Relaxed structures from a DFT study of Sb on Se's site in free-standing monolayer 1T-SnSe2

They can include metastable forms and reference structures, such as a clean host or a free molecule. Learned potentials proposed many of the starting structures, and made any amorphous part.

A slab (SbSe71Sn36, charge +2, net moment 1 μB), relaxed in r2SCAN+rVV10:
108
Lattice="22.8928 0 0 -11.4464 19.8258 0 0 0 19" pbc="T T F"
Se 18.961 4.436 7.394
Se 0.038 4.342 7.493
Se 3.951 4.446 7.515
Se 15.089 4.46 7.473
Se -1.908 7.741 7.514
Se 1.942 7.719 7.57
Se 5.754 7.736 7.638
Se 13.308 7.75 7.623
Se 17.122 7.751 7.556
Se 20.994 1.01 7.696
Se 13.374 1.079 7.733
Se 7.65 4.39 7.688
Se 11.401 4.394 7.674
Se 9.531 7.722 7.667
Se -3.824 11.047 7.655
Se 0.01 11.042 7.65
Se 3.826 11.031 7.681
Se 7.636 11.03 7.701
Se 11.437 11.036 7.705
Se 15.241 11.052 7.686
Se -1.908 14.34 7.737
Se 1.919 14.342 7.739
Se 1.849 1.063 7.784
Se 5.701 1.076 7.771
Se 9.535 1.086 7.762
Se 17.299 1.081 7.794
Se -5.733 14.345 7.757
Se 5.727 14.331 7.751
Se 9.55 14.321 7.755
Se 13.342 14.354 7.777
Se -7.653 17.628 7.82
Se -3.826 17.623 7.786
Se 0.008 17.624 7.77
Se 3.847 17.633 7.782
Se 7.643 17.608 7.795
Se 11.445 17.688 7.864
Sn 20.85 3.39 8.818
Sn 16.934 3.415 8.913
Sn 2.111 3.385 8.961
Sn 0.007 6.636 9.066
Sn -3.835 6.671 9.052
Sn 15.218 6.654 9.136
Sn 13.286 3.3 9.239
Sn 3.847 6.641 9.163
Sn 7.641 6.614 9.244
Sn 11.428 6.618 9.233
Sn -5.731 9.941 9.214
Sn -1.905 9.934 9.187
Sn 1.907 9.927 9.215
Sn 5.776 3.297 9.268
Sn 9.532 3.302 9.304
Sn 5.724 9.916 9.258
Sn 9.536 9.912 9.276
Sn 13.346 9.922 9.257
Sn -7.631 13.224 9.323
Sn -3.814 13.226 9.302
Sn 0.002 13.226 9.293
Sn 3.814 13.215 9.307
Sn 7.62 13.192 9.319
Sn 11.456 13.194 9.334
Sn -0.001 19.814 9.342
Sn 9.547 16.436 9.375
Sn -5.718 16.518 9.379
Sn -1.905 16.519 9.354
Sn 1.91 16.521 9.351
Sn 5.726 16.499 9.372
Sn 13.355 16.509 9.413
Sn 7.717 19.722 9.415
Sn -7.63 19.806 9.4
Sn -3.809 19.812 9.361
Sn 3.821 19.817 9.354
Sn 22.872 0.005 9.475
Se -1.893 5.422 10.553
Se 17.235 5.411 10.617
Se 1.838 5.405 10.655
Se -0.014 8.75 10.734
Se -3.805 8.752 10.736
Se 3.716 2.281 10.822
Se 15.339 2.293 10.773
Se 5.683 5.51 10.792
Se 9.54 5.52 10.844
Se 13.392 5.515 10.767
Se 3.774 8.761 10.798
Se 7.616 8.792 10.838
Se 11.456 8.792 10.834
Se 15.296 8.761 10.788
Se -1.904 12.071 10.84
Se 7.617 2.222 10.906
Se 11.461 2.221 10.888
Se -5.71 12.077 10.863
Se 1.898 12.081 10.853
Se 5.7 12.07 10.879
Se 9.533 12.084 10.888
Se 13.373 12.071 10.889
Se -3.805 15.399 10.928
Se 0.005 15.403 10.914
Se 3.812 15.411 10.925
Se 7.61 15.356 10.937
Se -1.897 18.727 10.936
Se 1.919 18.742 10.93
Se 5.741 18.765 10.95
Se 19.662 2.161 10.975
Se -7.618 15.398 10.953
Se 11.456 15.362 10.958
Se 9.501 18.545 11.036
Se -9.517 18.727 11.014
Se -5.713 18.738 10.962
Sb -0.705 1.903 11.606

A slab (SbSe71Sn36, charge +2, net moment 1 μB), relaxed in r2SCAN+rVV10:
108
Lattice="22.8928 0 0 -11.4464 19.8258 0 0 0 19" pbc="T T F"
Se 3.978 4.491 7.442
Se 18.952 4.456 7.393
Se 0.026 4.334 7.483
Se 15.116 4.451 7.491
Se -1.919 7.714 7.534
Se 20.933 1.039 7.593
Se 1.95 1.117 7.566
Se 7.665 4.413 7.617
Se 11.416 4.412 7.633
Se 1.939 7.726 7.559
Se 9.545 7.735 7.633
Se 13.319 7.74 7.616
Se 17.126 7.743 7.575
Se 5.76 7.755 7.601
Se -3.83 11.021 7.644
Se 0.006 11.025 7.634
Se 5.73 1.094 7.662
Se 9.531 1.095 7.676
Se 13.349 1.096 7.66
Se 17.236 1.065 7.708
Se 3.817 11.029 7.655
Se 7.64 11.036 7.662
Se 11.445 11.028 7.668
Se 15.249 11.041 7.668
Se -5.736 14.321 7.701
Se -1.915 14.32 7.683
Se 1.903 14.321 7.685
Se 5.722 14.329 7.704
Se 9.542 14.298 7.672
Se 13.344 14.354 7.714
Se -7.66 17.618 7.719
Se -3.828 17.617 7.697
Se -0.015 17.616 7.685
Se 3.819 17.62 7.696
Se 7.614 17.595 7.74
Se 11.403 17.678 7.762
Sn 20.822 3.413 8.78
Sn 2.153 3.438 8.895
Sn 16.941 3.385 8.961
Sn 0.116 0.083 9.067
Sn 0.014 6.641 9.085
Sn -3.838 6.663 9.091
Sn 3.863 6.671 9.133
Sn 5.795 3.314 9.178
Sn 9.536 3.31 9.241
Sn 13.28 3.304 9.207
Sn 7.65 6.629 9.201
Sn 11.431 6.624 9.212
Sn 15.222 6.645 9.151
Sn -5.731 9.93 9.217
Sn -1.905 9.922 9.191
Sn 1.906 9.928 9.203
Sn 5.73 9.932 9.232
Sn 9.537 9.918 9.241
Sn 13.348 9.918 9.243
Sn -7.625 13.214 9.282
Sn -3.814 13.214 9.262
Sn -0.007 13.217 9.253
Sn 3.799 13.213 9.267
Sn 7.614 13.197 9.266
Sn 11.458 13.19 9.274
Sn 9.537 16.403 9.267
Sn -9.512 16.497 9.341
Sn -5.711 16.51 9.296
Sn -1.913 16.512 9.273
Sn 1.884 16.515 9.275
Sn 5.678 16.499 9.306
Sn 7.604 19.728 9.326
Sn -7.571 19.805 9.28
Sn -3.797 19.813 9.267
Sn -0.021 19.812 9.259
Sn 3.761 19.81 9.266
Se -1.868 5.388 10.572
Se 1.889 5.434 10.637
Se 3.727 2.266 10.717
Se 17.231 5.433 10.656
Se 5.693 5.504 10.736
Se 0.001 8.754 10.743
Se 7.602 2.216 10.823
Se 11.444 2.212 10.829
Se 15.285 2.254 10.751
Se 9.537 5.522 10.802
Se 13.375 5.509 10.759
Se -3.806 8.749 10.755
Se 3.79 8.779 10.779
Se 7.626 8.804 10.807
Se 11.443 8.804 10.813
Se 15.289 8.767 10.791
Se -5.712 12.085 10.84
Se -1.906 12.083 10.818
Se 1.891 12.088 10.826
Se 5.715 12.109 10.846
Se 9.529 12.112 10.838
Se -9.517 18.746 10.847
Se 19.673 2.123 10.901
Se 13.365 12.1 10.852
Se -7.617 15.403 10.891
Se -3.807 15.408 10.861
Se -0.012 15.406 10.851
Se 3.795 15.414 10.871
Se 7.608 15.413 10.878
Se 11.453 15.393 10.873
Se -5.704 18.747 10.869
Se -1.914 18.723 10.853
Se 1.881 18.739 10.853
Se 5.64 18.756 10.874
Se 9.24 18.48 11.239
Sb 21.913 0.874 11.607

A slab (SbSe71Sn36, net moment 1 μB), relaxed in r2SCAN+rVV10:
108
Lattice="22.8928 0 0 -11.4464 19.8258 0 0 0 19" pbc="T T F"
Se 20.966 1.065 7.731
Se 0.02 4.444 7.723
Se 19.047 4.423 7.744
Se 1.925 1.09 7.826
Se 5.712 1.105 7.845
Se 9.531 1.102 7.817
Se 13.351 1.103 7.805
Se 17.166 1.098 7.792
Se 7.618 4.4 7.821
Se 11.445 4.402 7.807
Se 15.259 4.404 7.795
Se -1.908 7.717 7.786
Se 1.922 7.721 7.777
Se 5.729 7.702 7.794
Se 9.542 7.703 7.799
Se 13.359 7.707 7.799
Se 17.168 7.713 7.792
Se -3.819 11.017 7.8
Se -0.003 11.021 7.782
Se 3.816 11.019 7.775
Se 7.637 11.011 7.781
Se 11.454 11.014 7.798
Se 15.263 11.017 7.804
Se -5.727 14.326 7.814
Se -1.916 14.325 7.797
Se 1.901 14.324 7.784
Se 5.72 14.318 7.776
Se 9.549 14.319 7.796
Se 13.351 14.333 7.82
Se -7.64 17.631 7.845
Se -3.825 17.629 7.816
Se -0.008 17.629 7.799
Se 3.81 17.623 7.786
Se 7.63 17.607 7.782
Se 3.791 4.39 7.851
Se 11.447 17.654 7.857
Sn 20.971 3.315 9.2
Sn 0.018 6.612 9.349
Sn 3.793 0.012 9.437
Sn 7.622 0.002 9.404
Sn 11.442 -0.001 9.383
Sn 22.872 0.009 9.428
Sn 1.886 3.32 9.414
Sn 5.724 3.302 9.422
Sn 9.539 3.303 9.39
Sn 13.354 3.301 9.381
Sn 17.164 3.294 9.359
Sn -3.81 6.62 9.355
Sn 3.821 6.629 9.383
Sn 7.633 6.608 9.384
Sn 11.449 6.608 9.378
Sn 15.265 6.607 9.374
Sn -5.72 9.915 9.378
Sn -1.903 9.92 9.367
Sn 1.909 9.919 9.354
Sn 5.724 9.92 9.355
Sn 9.542 9.911 9.368
Sn 13.356 9.911 9.377
Sn -7.629 13.217 9.387
Sn -3.817 13.222 9.38
Sn -0.002 13.221 9.364
Sn 3.814 13.219 9.353
Sn 7.625 13.213 9.356
Sn 11.448 13.215 9.384
Sn -9.535 16.52 9.423
Sn -5.729 16.528 9.403
Sn -1.913 16.525 9.38
Sn 1.904 16.522 9.365
Sn 5.72 16.518 9.358
Sn 9.524 16.506 9.388
Sn 3.813 19.819 9.372
Sn 7.64 19.81 9.356
Se 19.126 2.207 10.911
Se -1.886 5.468 10.906
Se 17.194 5.495 10.933
Se -3.807 8.8 10.95
Se -0.003 8.816 10.931
Se 3.828 8.843 10.938
Se 7.632 8.819 10.943
Se -1.906 12.118 10.947
Se 1.907 12.119 10.933
Se 5.72 12.117 10.931
Se 9.532 12.11 10.943
Se 0 15.42 10.946
Se 3.813 15.419 10.935
Se 7.609 15.391 10.941
Se 5.719 18.726 10.935
Se 3.852 2.2 11.023
Se 7.653 2.209 10.984
Se 11.458 2.202 10.964
Se 15.277 2.202 10.954
Se 5.727 5.523 10.969
Se 9.548 5.51 10.959
Se 13.364 5.505 10.954
Se 1.925 5.596 10.964
Se 11.449 8.81 10.951
Se 15.269 8.804 10.952
Se -5.716 12.105 10.96
Se 13.357 12.106 10.958
Se -7.623 15.395 10.982
Se -3.812 15.418 10.963
Se 11.436 15.406 10.972
Se -9.512 18.687 11.026
Se -5.719 18.722 10.986
Se -1.904 18.723 10.965
Se 1.907 18.722 10.95
Se 9.469 18.661 10.972
Sb 0.006 2.201 11.277

A slab (SbSe71Sn36, net moment 1 μB), relaxed in r2SCAN+rVV10:
108
Lattice="22.8928 0 0 -11.4464 19.8258 0 0 0 19" pbc="T T F"
Se 0.115 4.54 7.605
Se 20.795 0.836 7.735
Se 4.041 4.515 7.733
Se 1.935 1.076 7.921
Se 18.972 4.471 7.923
Se 1.926 7.738 7.914
Se 5.791 7.758 7.933
Se 5.744 1.078 7.997
Se 7.704 4.413 7.971
Se 11.487 4.403 8.042
Se 15.251 4.4 8.048
Se -1.943 7.705 7.992
Se 9.574 7.732 8.005
Se 13.36 7.714 8.027
Se 17.153 7.723 8.021
Se -3.828 11.03 8.039
Se -0.003 11.022 8.019
Se 3.814 11.028 8.015
Se 7.657 11.048 8.032
Se 15.263 11.046 8.047
Se 9.56 1.086 8.05
Se 13.355 1.089 8.088
Se 17.146 1.07 8.112
Se 11.45 11.051 8.054
Se -5.731 14.325 8.065
Se -1.913 14.317 8.063
Se 1.901 14.305 8.063
Se 5.709 14.311 8.07
Se 9.557 14.348 8.102
Se 13.329 14.376 8.11
Se -7.665 17.617 8.073
Se -3.811 17.61 8.052
Se -0.009 17.62 8.072
Se 3.81 17.608 8.088
Se 7.602 17.555 8.083
Se 11.442 17.762 8.253
Sn -1.814 3.178 8.589
Sn 2.177 3.369 9.078
Sn 3.877 6.647 9.431
Sn 5.813 3.291 9.508
Sn 7.666 6.622 9.544
Sn 0.02 6.653 9.461
Sn 3.801 0.002 9.595
Sn 9.57 3.304 9.612
Sn 13.349 3.296 9.649
Sn 17.117 3.295 9.642
Sn 11.456 6.617 9.605
Sn 15.242 6.62 9.607
Sn 19.038 6.644 9.594
Sn -5.734 9.94 9.612
Sn -1.91 9.933 9.609
Sn 1.917 9.932 9.567
Sn 5.74 9.922 9.581
Sn 9.553 9.926 9.609
Sn 13.353 9.929 9.62
Sn -7.641 13.241 9.646
Sn -3.825 13.23 9.637
Sn -0.005 13.217 9.631
Sn 3.812 13.21 9.634
Sn 7.629 13.212 9.646
Sn -5.732 16.537 9.646
Sn -1.915 16.519 9.643
Sn 7.608 19.729 9.631
Sn -3.807 19.818 9.613
Sn 11.448 13.235 9.677
Sn 1.895 16.508 9.656
Sn 5.699 16.489 9.675
Sn 9.528 16.513 9.727
Sn -9.552 16.56 9.734
Sn -0.006 19.814 9.653
Sn 3.787 19.799 9.685
Sn -0.039 0.093 9.913
Se 1.83 5.314 10.893
Se 3.764 2.306 11.009
Se 5.695 5.501 11.054
Se 3.79 8.726 11.112
Se 0.05 8.758 11.128
Se 7.617 2.229 11.172
Se 11.45 2.203 11.226
Se 9.528 5.527 11.168
Se 13.357 5.515 11.198
Se 17.183 5.522 11.175
Se -3.824 8.804 11.185
Se 7.635 8.788 11.154
Se 11.442 8.806 11.189
Se 15.279 8.804 11.188
Se -5.717 12.111 11.212
Se -1.906 12.113 11.208
Se 1.907 12.083 11.194
Se 5.702 12.074 11.205
Se 9.535 12.093 11.22
Se 13.363 12.115 11.227
Se -7.625 15.416 11.245
Se -3.815 15.421 11.222
Se -0.019 15.402 11.226
Se 3.801 15.388 11.241
Se -1.918 18.728 11.218
Se 1.878 18.718 11.249
Se 5.693 18.712 11.245
Se -5.721 18.778 11.192
Se 15.247 2.209 11.256
Se -1.884 5.715 11.275
Se 7.592 15.36 11.254
Se 11.444 15.411 11.296
Se 9.339 18.64 11.346
Se -9.406 18.734 11.32
Se 18.959 2.107 11.395
Sb -1.535 3.086 11.377

A slab (SbSe71Sn36, net moment 1 μB), relaxed in r2SCAN+rVV10:
108
Lattice="22.8928 0 0 -11.4464 19.8258 0 0 0 19" pbc="T T F"
Se 0.008 4.461 7.7
Se 20.984 1.057 7.817
Se 3.813 4.394 7.834
Se 15.265 4.397 7.847
Se 19.062 4.408 7.793
Se -1.92 7.732 7.775
Se 1.924 7.731 7.771
Se 5.735 7.704 7.813
Se 9.541 7.7 7.841
Se 13.353 7.702 7.842
Se 17.159 7.711 7.814
Se -3.827 11.03 7.81
Se -0.002 11.036 7.786
Se 3.825 11.028 7.795
Se 7.641 11.013 7.822
Se 11.449 11.013 7.846
Se 15.255 11.017 7.836
Se -5.731 14.332 7.849
Se -1.916 14.338 7.826
Se 1.908 14.337 7.816
Se 5.729 14.328 7.825
Se -0.005 17.637 7.849
Se 3.819 17.631 7.845
Se 1.912 1.064 7.853
Se 5.707 1.097 7.891
Se 9.53 1.102 7.875
Se 13.356 1.103 7.866
Se 17.181 1.096 7.863
Se 7.62 4.394 7.86
Se 11.444 4.397 7.86
Se 9.552 14.323 7.858
Se 13.346 14.328 7.871
Se -7.643 17.623 7.89
Se -3.827 17.633 7.866
Se 7.642 17.615 7.859
Se 11.449 17.654 7.936
Sn -1.889 3.327 9.264
Sn 1.873 3.328 9.34
Sn 0.006 6.628 9.329
Sn 11.445 0 9.442
Sn 5.712 3.3 9.447
Sn 9.534 3.303 9.443
Sn 13.357 3.302 9.437
Sn 17.177 3.298 9.418
Sn -3.81 6.627 9.368
Sn 3.813 6.629 9.379
Sn 7.628 6.606 9.417
Sn 11.447 6.605 9.425
Sn 15.266 6.605 9.412
Sn -5.72 9.916 9.396
Sn -1.906 9.928 9.363
Sn 1.908 9.927 9.356
Sn 5.721 9.918 9.383
Sn 9.539 9.907 9.412
Sn 13.355 9.907 9.418
Sn -7.627 13.211 9.426
Sn -3.817 13.225 9.404
Sn -0.001 13.227 9.382
Sn 3.816 13.224 9.385
Sn 7.625 13.21 9.407
Sn 11.446 13.208 9.44
Sn -5.729 16.526 9.449
Sn -1.911 16.528 9.424
Sn 1.908 16.527 9.413
Sn 5.726 16.523 9.421
Sn 3.822 19.823 9.438
Sn 7.655 19.818 9.441
Sn 3.787 0.001 9.478
Sn 7.621 0 9.459
Sn -9.531 16.506 9.483
Sn 9.527 16.501 9.466
Sn 11.44 19.814 9.534
Se -1.89 5.521 10.915
Se 1.9 5.564 10.937
Se -0.001 8.82 10.922
Se 3.81 8.829 10.949
Se 3.783 2.215 11.03
Se 7.626 2.213 11.031
Se 11.451 2.205 11.021
Se 15.279 2.209 11.014
Se 19.136 2.216 10.986
Se 5.702 5.521 10.986
Se 9.535 5.512 11.005
Se 13.363 5.509 11.001
Se 17.2 5.509 10.97
Se -3.803 8.813 10.955
Se 7.619 8.812 10.978
Se 11.446 8.806 10.995
Se 15.275 8.805 10.984
Se -5.71 12.1 10.986
Se -1.903 12.115 10.959
Se 1.906 12.116 10.95
Se 5.711 12.105 10.968
Se 9.527 12.099 10.994
Se 13.361 12.097 11.003
Se -7.612 15.378 11.029
Se -3.81 15.413 11.002
Se 0.002 15.415 10.982
Se 3.812 15.414 10.981
Se 7.606 15.377 11.005
Se 11.441 15.391 11.037
Se -5.722 18.725 11.034
Se -1.905 18.721 11.018
Se 1.908 18.721 11.007
Se 5.722 18.725 11.005
Se 9.469 18.646 11.062
Se -9.486 18.654 11.085
Sb -0.001 2.223 11.3

A slab (SbSe71Sn36, net moment 1 μB), relaxed in r2SCAN+rVV10:
108
Lattice="22.8928 0 0 -11.4464 19.8258 0 0 0 19" pbc="T T F"
Se -0.114 4.538 7.6
Se 2.102 0.831 7.743
Se 18.851 4.511 7.728
Se 20.965 1.075 7.929
Se 3.923 4.467 7.922
Se -1.923 7.738 7.905
Se 17.1 7.759 7.933
Se 17.153 1.075 8.006
Se 15.186 4.412 7.98
Se 1.95 7.707 7.985
Se 5.749 7.724 8.03
Se 9.538 7.715 8.049
Se 13.318 7.733 8.023
Se -3.813 11.031 8.017
Se 0.009 11.025 8.016
Se 3.838 11.032 8.046
Se 15.234 11.05 8.049
Se 5.751 1.064 8.127
Se 9.54 1.088 8.11
Se 13.334 1.086 8.067
Se 7.649 4.399 8.063
Se 11.407 4.403 8.063
Se 7.638 11.046 8.069
Se 11.445 11.05 8.082
Se -5.708 14.313 8.088
Se -1.899 14.309 8.072
Se 1.92 14.32 8.07
Se 5.739 14.325 8.081
Se 13.339 14.343 8.127
Se 9.57 14.372 8.134
Se -7.597 17.55 8.104
Se -3.808 17.608 8.11
Se 0.011 17.622 8.089
Se 3.815 17.61 8.065
Se 7.671 17.615 8.088
Se 11.457 17.75 8.265
Sn 1.815 3.176 8.59
Sn 20.715 3.37 9.076
Sn 19.018 6.647 9.422
Sn -0.016 6.652 9.45
Sn 17.082 3.291 9.51
Sn 19.096 0.001 9.605
Sn 5.776 3.294 9.647
Sn 13.325 3.303 9.629
Sn 3.856 6.644 9.592
Sn 7.654 6.619 9.621
Sn 11.44 6.616 9.629
Sn 15.23 6.621 9.553
Sn -1.913 9.932 9.561
Sn 1.914 9.933 9.605
Sn 5.737 9.94 9.625
Sn 9.543 9.928 9.648
Sn 13.344 9.925 9.631
Sn 17.157 9.921 9.586
Sn -3.807 13.209 9.644
Sn 0.009 13.216 9.634
Sn 3.829 13.23 9.646
Sn -7.605 19.727 9.645
Sn 3.811 19.818 9.625
Sn 9.546 3.295 9.671
Sn -7.623 13.21 9.668
Sn 7.644 13.241 9.669
Sn 11.448 13.233 9.705
Sn -9.523 16.509 9.748
Sn -5.695 16.487 9.697
Sn -1.891 16.508 9.673
Sn 1.919 16.52 9.655
Sn 5.736 16.537 9.66
Sn -3.784 19.798 9.708
Sn 0.009 19.814 9.674
Sn 9.556 16.559 9.753
Sn 0.048 0.086 9.911
Se -1.827 5.315 10.886
Se 19.136 2.308 11.011
Se 17.205 5.501 11.054
Se -3.783 8.723 11.108
Se -0.047 8.754 11.12
Se 11.447 2.203 11.246
Se 15.284 2.23 11.183
Se 5.706 5.521 11.181
Se 9.535 5.515 11.219
Se 13.372 5.526 11.185
Se 3.823 8.8 11.188
Se 7.613 8.8 11.207
Se 11.456 8.804 11.214
Se 15.267 8.785 11.166
Se -5.692 12.068 11.217
Se -1.9 12.077 11.195
Se 1.909 12.109 11.211
Se 5.716 12.11 11.227
Se 13.364 12.091 11.245
Se 0.024 15.397 11.236
Se 3.818 15.42 11.234
Se 1.924 18.727 11.233
Se 5.727 18.779 11.204
Se 7.642 2.212 11.273
Se 1.878 5.713 11.266
Se 9.532 12.114 11.254
Se -7.587 15.358 11.277
Se -3.795 15.384 11.257
Se 7.628 15.419 11.265
Se 11.453 15.412 11.32
Se -5.693 18.713 11.266
Se -1.875 18.716 11.27
Se 9.412 18.739 11.331
Se 3.925 2.107 11.4
Sb 1.524 3.081 11.375
Se -9.338 18.639 11.361

A slab (SbSe71Sn36, net moment 3 μB), relaxed in r2SCAN+rVV10:
108
Lattice="22.8928 0 0 -11.4464 19.8258 0 0 0 19" pbc="T T F"
Se -0.128 4.535 7.62
Se 2.056 0.842 7.705
Se 18.868 4.505 7.773
Se 20.999 1.09 7.885
Se 3.915 4.459 7.929
Se 17.132 1.1 7.984
Se 15.19 4.411 7.999
Se 1.937 7.721 8.048
Se 13.322 7.73 8.037
Se -1.931 7.752 7.976
Se 17.122 7.76 7.984
Se -7.583 17.563 8.045
Se 7.642 17.613 8.023
Se 11.444 17.606 8.022
Se 5.757 1.09 8.1
Se 9.536 1.101 8.102
Se 13.337 1.098 8.067
Se 7.646 4.398 8.062
Se 11.414 4.403 8.067
Se 5.729 7.729 8.053
Se 9.54 7.719 8.053
Se -3.807 11.018 8.068
Se 0.007 11.017 8.083
Se 3.819 11.015 8.087
Se 7.623 11.023 8.065
Se 11.446 11.02 8.056
Se 15.253 11.028 8.057
Se -5.707 14.306 8.084
Se -1.894 14.313 8.101
Se 1.904 14.323 8.096
Se 5.725 14.32 8.07
Se 9.54 14.328 8.057
Se 13.365 14.305 8.053
Se -3.802 17.615 8.104
Se 0.004 17.613 8.099
Se 3.801 17.615 8.061
Sn 1.805 3.197 8.594
Sn 20.735 3.391 9.133
Sn 17.085 3.299 9.524
Sn -0.025 6.66 9.533
Sn 19.026 6.654 9.495
Sn 11.465 19.755 9.535
Sn 5.782 3.311 9.649
Sn 13.327 3.307 9.638
Sn 7.652 6.626 9.633
Sn 11.442 6.616 9.638
Sn 15.235 6.621 9.587
Sn 3.855 6.651 9.632
Sn -1.912 9.933 9.637
Sn 9.541 9.924 9.64
Sn 13.348 9.919 9.633
Sn 17.158 9.922 9.631
Sn 7.633 13.227 9.643
Sn 11.447 13.217 9.638
Sn -9.517 16.483 9.625
Sn 5.721 16.529 9.635
Sn 9.533 16.518 9.63
Sn -7.573 19.739 9.597
Sn 3.802 19.819 9.623
Sn 7.614 19.82 9.56
Sn 9.549 3.301 9.668
Sn 1.91 9.933 9.673
Sn 5.732 9.938 9.653
Sn -7.622 13.205 9.651
Sn -3.802 13.207 9.674
Sn 0.008 13.219 9.682
Sn 3.819 13.227 9.67
Sn -5.689 16.484 9.67
Sn -1.891 16.509 9.688
Sn 1.912 16.52 9.671
Sn -3.777 19.803 9.696
Sn 0.009 19.817 9.676
Se 19.146 2.27 11.008
Se -1.855 5.314 10.971
Se 17.21 5.483 11.1
Se 11.445 2.212 11.249
Se 15.288 2.216 11.187
Se 5.718 5.506 11.205
Se 9.535 5.51 11.226
Se 13.365 5.516 11.205
Se -3.797 8.747 11.177
Se -0.033 8.769 11.205
Se 3.826 8.81 11.241
Se 7.624 8.819 11.222
Se 11.452 8.816 11.216
Se 15.259 8.8 11.198
Se -5.722 12.095 11.239
Se 5.736 12.122 11.24
Se 9.539 12.13 11.222
Se 13.355 12.112 11.22
Se -7.622 15.409 11.232
Se 3.83 15.437 11.241
Se 7.648 15.444 11.216
Se 11.45 15.446 11.208
Se -9.48 18.743 11.184
Se -5.712 18.703 11.243
Se 1.932 18.726 11.242
Se 5.736 18.759 11.187
Se 9.52 18.765 11.17
Se 7.637 2.202 11.264
Se -1.899 12.087 11.253
Se 1.91 12.111 11.261
Se -3.809 15.406 11.265
Se 0.02 15.416 11.265
Se -1.89 18.716 11.275
Se 3.933 2.103 11.38
Sb 1.529 3.076 11.38
Se 1.92 5.655 11.354

A slab (SbSe71Sn36, charge +1), relaxed in r2SCAN+rVV10:
108
Lattice="22.8928 0 0 -11.4464 19.8258 0 0 0 19" pbc="T T F"
Se -0.118 4.533 7.607
Se 2.112 0.836 7.738
Se 18.854 4.521 7.721
Se 20.967 1.103 7.92
Se 3.937 4.464 7.941
Se -1.92 7.73 7.911
Se 17.099 7.772 7.934
Se 17.151 1.078 7.99
Se 15.178 4.411 7.979
Se 1.949 7.716 8.004
Se 5.747 7.721 8.036
Se 13.317 7.73 8.024
Se -3.821 11.021 8.01
Se 0.018 11.011 8.014
Se 3.828 11.02 8.042
Se 15.239 11.044 8.04
Se 3.821 17.606 8.045
Se 5.75 1.086 8.123
Se 9.539 1.093 8.099
Se 13.333 1.099 8.055
Se 7.636 4.398 8.067
Se 11.413 4.404 8.063
Se 9.538 7.724 8.054
Se 7.645 11.038 8.064
Se 11.438 11.042 8.075
Se -5.709 14.308 8.069
Se -1.9 14.313 8.055
Se 1.918 14.314 8.053
Se 5.739 14.329 8.065
Se 13.338 14.35 8.111
Se 9.569 14.368 8.118
Se -7.604 17.546 8.086
Se -3.803 17.606 8.091
Se 0.002 17.619 8.07
Se 7.665 17.61 8.067
Se 11.463 17.751 8.251
Sn 1.815 3.175 8.598
Sn 20.703 3.375 9.066
Sn 19.011 6.651 9.42
Sn 17.077 3.289 9.506
Sn -0.014 6.648 9.46
Sn 19.092 -0.002 9.588
Sn 13.324 3.302 9.626
Sn 3.861 6.644 9.604
Sn 7.658 6.621 9.628
Sn 11.441 6.616 9.633
Sn 15.229 6.621 9.555
Sn -1.916 9.932 9.56
Sn 1.914 9.939 9.606
Sn 5.74 9.941 9.625
Sn 9.545 9.929 9.646
Sn 13.343 9.925 9.628
Sn 17.153 9.924 9.582
Sn -3.808 13.21 9.628
Sn 0.007 13.219 9.621
Sn 3.829 13.232 9.633
Sn 1.917 16.519 9.635
Sn 5.734 16.536 9.64
Sn -7.605 19.722 9.633
Sn 3.809 19.817 9.607
Sn 5.779 3.291 9.65
Sn 9.548 3.295 9.669
Sn -7.625 13.21 9.652
Sn 7.644 13.241 9.656
Sn 11.447 13.232 9.692
Sn -9.523 16.504 9.73
Sn -5.696 16.485 9.676
Sn -1.893 16.509 9.652
Sn 9.554 16.557 9.734
Sn -3.782 19.796 9.694
Sn 0.009 19.813 9.659
Sn 0.048 0.077 9.908
Se -1.809 5.268 10.882
Se 19.136 2.308 10.998
Se 17.211 5.5 11.054
Se -3.791 8.726 11.107
Se -0.033 8.764 11.12
Se 11.455 2.201 11.239
Se 15.273 2.228 11.174
Se 5.709 5.499 11.184
Se 9.537 5.513 11.223
Se 13.373 5.514 11.185
Se 3.807 8.811 11.188
Se 7.619 8.807 11.209
Se 11.448 8.809 11.213
Se 15.276 8.79 11.164
Se -5.692 12.061 11.204
Se -1.901 12.082 11.186
Se 1.906 12.103 11.201
Se 5.714 12.114 11.219
Se 9.53 12.109 11.243
Se 13.364 12.095 11.235
Se -3.787 15.39 11.237
Se 0.016 15.404 11.217
Se 3.822 15.426 11.215
Se 7.617 15.422 11.245
Se 1.923 18.725 11.215
Se 5.723 18.768 11.184
Se 7.633 2.214 11.267
Se 1.888 5.726 11.291
Se -7.59 15.359 11.259
Se 11.456 15.416 11.303
Se -9.335 18.626 11.345
Se -5.693 18.711 11.251
Se -1.874 18.706 11.253
Se 9.405 18.735 11.314
Se 3.949 2.117 11.393
Sb 1.546 3.105 11.389
